bare GaN(10-10), surface Ga atom (bonded to H and 3 N; 0.1 Å above the adsorbate-free surface's top heavy atom) beside reacted SiH3(NiPr2) (split into C6H16NSi (on Ga and N) and H (on Ga)), coverage 1.01 per nm² by HSE06 ΔSCF on r2SCAN+rVV10 geometries (remark: its lab check passed, but had no case like this; other products may be lower) → Ga 2p3/2 core-level shift with respect to the substrate line 0.47 eV